DFT results

- La5Sn3 in P6_3/mcm: r2SCAN meta-GGA ΔHf -0.83 eV per atom
- Sr5Cu2O8 in I4/mmm: r2SCAN meta-GGA ΔHf -2.27 eV per atom
- BiMg2O4 in Fd-3m: r2SCAN meta-GGA ΔHf -2.11 eV per atom
- PbMoF6 in P-1: r2SCAN meta-GGA ΔHf -2.66 eV per atom
- TiFe6Ge6 in P6/mmm: r2SCAN meta-GGA ΔHf -0.15 eV per atom
- AgFe(SeO4)2 in C2/m: r2SCAN+U ΔHf -0.91 eV per atom
- Sr3Ni2O5 in Cmcm, no spin: r2SCAN meta-GGA ΔHf -2.26 eV per atom
- stoiberite (Cu5V2O10): r2SCAN+U ΔHf -1.45 eV per atom
- MgSc6Si2Se14 in P3: r2SCAN meta-GGA ΔHf -1.43 eV per atom
- murdochite-type Mg6MnO8: r2SCAN meta-GGA ΔHf -2.82 eV per atom
- Fe2CoSn in F-43m: r2SCAN meta-GGA ΔHf 0.07 eV per atom
- CeN in Fm-3m: DFT-LDA ΔHf -1.69 eV per atom; vs measured: formation enthalpy -78.2 kcal/mol (298 K)
- Sb8Se3 in R-3m: r2SCAN+rVV10 ΔHf -0.11 eV per atom
- Ir2Pt4Si5 in P21/m: r2SCAN meta-GGA ΔHf -0.69 eV per atom
- Hf2(CN2)N2 in P-3m1: r2SCAN meta-GGA ΔHf -1.31 eV per atom
- Hf2InB in P6_3/mmc: r2SCAN meta-GGA ΔHf -0.51 eV per atom